Simulation summary

GaAs, substitutional B impurity at the As site, minimum-energy configuration at every charge state
functional: HSE06
remark: it may have changed its form
Fermi level above EV at which the stable charge state changes between 0 and -2, for the lowest-energy defect orientation at -1% strain under uniaxial stress along [110]: 0.090 eV

Ge, substitutional Cu atom, minimum-energy configuration at every charge state
functional: HSE06
remark: the spin is unsure; it may have changed its form
Fermi level above EV at which the stable charge state changes between -1 and -2, for the lowest-energy defect orientation at -1% strain under uniaxial stress along [110]: 0.318 eV